DFT results

crystal & case & functional & remark & energy difference from the wurtzite phase, E − E_wurtzite [meV per formula unit] \\
\hline
rock salt AlN with Be on 12.5% of the cation sites and Hf on 12.5% of the cation sites & stress-free, one quasi-random Al36Be6Hf6N48 cell & HSE06 on r2SCAN+rVV10 geometries & the same calculation in r2SCAN+rVV10 missed its lab check & 227.5 \\
B3-type BeO with Zn at 16.7% cation-site occupancy & 0 GPa, Be40Zn8O48 quasirandom supercell, single configuration & HSE06 on r2SCAN+rVV10 geometries & not checked against measurements & 11.3 \\
Zn-Mo codoped zincblende GaN with 37.5% and 12.5% of the cations replaced, respectively & 0 GPa, Ga24Zn18Mo6N48 quasirandom supercell, single configuration & HSE06 on r2SCAN+rVV10 geometries & not checked against measurements; a structure wasn't relaxed in its final electronic state; a structure has almost no gap, so the k-mesh may be too coarse; sensitive to the k-mesh or electronic state & -50.0 \\
Sr-Ge codoped zincblende GaN with 25% and 25% of the cations replaced, respectively & 0 GPa, Ga24Sr12Ge12N48 quasirandom supercell, single configuration & HSE06 on r2SCAN+rVV10 geometries & not checked against measurements & 97.6 \\
rock salt Al0.67Sc0.33N with Zn on 8.33% of the cation sites and Ti on 8.33% of the cation sites & stress-free, one quasi-random Al24Sc16Ti4Zn4N48 cell & DFT (LDA) & the same calculation in r2SCAN+rVV10 missed its lab check & -33.4 \\
layered hexagonal (held flat) AlN with Mg on 12.5% of the cation sites and Zr on 12.5% of the cation sites, with the dopants confined to every second basal plane & Al36Mg6Zr6N48 supercell, zero stress & DFT (LDA) & not checked against measurements & 113.3 \\
B3-type ZnO:Ce with cation-site occupancies of 2.08% Ce and 2.08% compensating vacancies & 0 GPa, Zn46CeO48 quasirandom supercell, single configuration & r2SCAN+rVV10 & not checked against measurements & 17.0 \\
rock salt Al0.67Sc0.33N with P on 4.17% of the anion sites & 0 GPa, Al32Sc16P2N46 quasirandom supercell, single configuration & DFT (r2SCAN) & the same calculation in r2SCAN+rVV10 missed its lab check & 223.5 \\
B3-type AlN with Fe at 4.17% cation-site occupancy & 0 GPa, Al46Fe2N48 quasirandom supercell, single configuration & r2SCAN+rVV10 & not checked against measurements & 44.6 \\
Sr-Ti codoped zincblende AlN with 8.33% and 8.33% of the cations replaced, respectively & 0 GPa, Al40Sr4Ti4N48 quasirandom supercell, single configuration & DFT (r2SCAN) & not checked against measurements & 47.0 \\
zinc blende AlN with Ga on 8.33% of the cation sites and Gd on 8.33% of the cation sites & stress-free, one quasi-random Al40Ga4Gd4N48 cell & r2SCAN+rVV10 & not checked against measurements & 49.0 \\
rocksalt Al0.67Sc0.33N co-doped with 8.33% Zn on the cation sublattice and 8.33% O on the anion sublattice & 0 GPa, Al28Sc16Zn4N44O4 quasirandom supercell, single configuration & DFT (r2SCAN) & the same calculation in r2SCAN+rVV10 missed its lab check & 163.8 \\
Li/B co-substituted ZnO in the layered hexagonal phase, kept flat, with cation-site fractions of 4.17% and 4.17%, respectively & 0 GPa, Zn44Li2B2O48 quasirandom supercell, single configuration & DFT (r2SCAN) & not checked against measurements & 125.9 \\
calcium and hafnium co-doped Al0.67Sc0.33N, rocksalt phase, at 8.33% and 8.33% of the cation sites, respectively & 0 GPa, Al24Sc16Hf4Ca4N48 quasirandom supercell, single configuration & r2SCAN+rVV10 & this method missed its lab check & 44.4 \\
indium and yttrium co-doped AlN, rocksalt phase, at 12.5% and 12.5% of the cation sites, respectively & 0 GPa, Al36In6Y6N48 quasirandom supercell, single configuration & HSE06 on r2SCAN+rVV10 geometries & the same calculation in r2SCAN+rVV10 missed its lab check & 412.3 \\
zinc blende GaN with Be on 16.7% of the cation sites and Ge on 16.7% of the cation sites & stress-free, one quasi-random Ga32Be8Ge8N48 cell & DFT-PBEsol & not checked against measurements & -12.7 \\
layered hexagonal (held flat) AlN with Ca on 6.25% of the cation sites and compensating vacancies on 2.08% of the N sites & stress-free, one quasi-random Al45Ca3N47 cell & r2SCAN+rVV10 & not checked against measurements & 181.0 \\
Ga/Gd co-substituted AlN in the layered hexagonal phase, kept flat, with cation-site fractions of 16.7% and 16.7%, respectively & 0 GPa, Al32Ga8Gd8N48 quasirandom supercell, single configuration & DFT-PBEsol & not checked against measurements & 245.9 \\
Li/Ti co-substituted GaN in the layered hexagonal phase, kept flat, with cation-site fractions of 8.33% and 16.7%, respectively & 0 GPa, Ga36Ti8Li4N48 quasirandom supercell, single configuration & HSE06 on r2SCAN+rVV10 geometries & not checked against measurements & 294.6 \\
calcium and titanium co-doped Al0.67Sc0.33N, rocksalt phase, at 4.17% and 4.17% of the cation sites, respectively & 0 GPa, Al28Sc16Ti2Ca2N48 quasirandom supercell, single configuration & r2SCAN+rVV10 & this method missed its lab check & 84.9 \\
zinc and zirconium co-doped Al0.75Sc0.25N, rocksalt phase, at 4.17% and 4.17% of the cation sites, respectively & 0 GPa, Al32Sc12Zr2Zn2N48 quasirandom supercell, single configuration & DFT (LDA) & the same calculation in r2SCAN+rVV10 missed its lab check & 57.1 \\
Ca-Ge codoped zincblende AlN with 16.7% and 16.7% of the cations replaced, respectively & 0 GPa, Al32Ca8Ge8N48 quasirandom supercell, single configuration & r2SCAN+rVV10 & not checked against measurements & 53.5 \\
cubic zinc blende ZnO with S replacing 8.33% of the anions & Zn48O44S4 supercell, zero stress & HSE06 on r2SCAN+rVV10 geometries & not checked against measurements & 23.8 \\
zinc blende GaN with Mg on 4.17% of the cation sites and Ge on 4.17% of the cation sites & stress-free, one quasi-random Ga44Mg2Ge2N48 cell & DFT-PBEsol & not checked against measurements & 19.7 \\